- Mn2GeO4 [Fd-3m]: r2SCAN+U r2SCAN+U BTE phonon MFP at 50% thermal conductivity accumulation at 300 K 65.0 nm, r2SCAN+U BTE 4ph share of heat-carrying phonon scattering at T = 300 K 5.4 %
- Y3GaS6 [Cmc21]: r2SCAN (remark: without LO-TO splitting) highest-frequency Γ mode without LO–TO splitting 373 cm-1